{"formula": "FeIr6Ru", "sg": "Cmmm, no. 65", "xc": "DFT (PBEsol)", "remark": "not the ground state", "average distance between Fe and its 12 nearest neighbours [Å]": 2.678}